fluorine on the nitrogen site near the interface of Si3N4 on polar-face GaN, 3.2 Å deep in GaN, interface 1, Ga-face (0001) GaN/Si3N4 / HSE06 (remark: one site in one model; shallow levels aren't counted) / stable charge with the Fermi level at the VBM of GaN 2 e / stable charge with the Fermi level at the CBM of GaN 0.00 e